{"compound": "tungsten carbide WC", "space_group": "P6̄m2, hexagonal", "system": "isolated 0.43 nm thick (0001) slab, 3 atomic layers thick, W-terminated top and bottom, current in the [112̄0] direction at 300 K", "method": "PBEsol + non-self-consistent spin-orbit coupling on rescaled r²SCAN geometries", "remark": "not checked against measurements", "ballistic conductance per unit width [G₀/nm]": 3.84, "Sharvin conductance per unit area [×10¹⁵ S/m²]": 0.701, "Sharvin conductance per unit area relative to the bulk value": 2.35, "σ/σ_bulk (same constant τ)": 2.43}
{"compound": "intermetallic RuAl", "space_group": "Pm3̄m, cubic", "system": "isolated 1.12 nm thick (111) slab, 13 atomic layers thick, Al-terminated top and bottom, top side covered with 6.5 ordered Cl adatoms per nm², current in the [101̄] direction at 300 K", "method": "DFT (r2SCAN)", "remark": "not checked against measurements", "ballistic conductance per unit width [G₀/nm]": 11.1, "Sharvin conductance per unit area [×10¹⁵ S/m²]": 0.769, "Sharvin conductance per unit area relative to the bulk value": 0.565, "σ/σ_bulk (same constant τ)": 0.290, "ballistic conductance normalized to the clean-film value in the same crystallographic direction": 1.03}
{"compound": "Ir", "space_group": "Fm3̄m, cubic", "system": "isolated 1.11 nm thick (111) slab, 5 monolayers, 300 K, transport along [101̄]", "method": "PBEsol + non-self-consistent spin-orbit coupling on rescaled r²SCAN geometries", "remark": "not checked against measurements", "conductance per unit width in the ballistic limit (Fermi energy shifted by -0.2 eV) [G₀/nm]": 25.4, "conductance per unit width in the ballistic limit (Fermi energy shifted by -0.1 eV) [G₀/nm]": 26.2, "conductance per unit width in the ballistic limit (Fermi energy shifted by +0.1 eV) [G₀/nm]": 24.0, "conductance per unit width in the ballistic limit (Fermi energy shifted by +0.2 eV) [G₀/nm]": 23.3}
{"compound": "Rh", "space_group": "Fm-3m", "system": "free-standing 0.27 nm thick (110) film, 2 atomic layers, 300 K, current along [1-10]", "method": "RPBE on rescaled r²SCAN geometries", "remark": "not checked against measurements", "conductance per unit width in the ballistic limit (Fermi energy shifted by -0.2 eV) [G₀/nm]": 6.33, "conductance per unit width in the ballistic limit (Fermi energy shifted by -0.1 eV) [G₀/nm]": 6.47, "conductance per unit width in the ballistic limit (Fermi energy shifted by +0.1 eV) [G₀/nm]": 7.40, "conductance per unit width in the ballistic limit (Fermi energy shifted by +0.2 eV) [G₀/nm]": 7.88}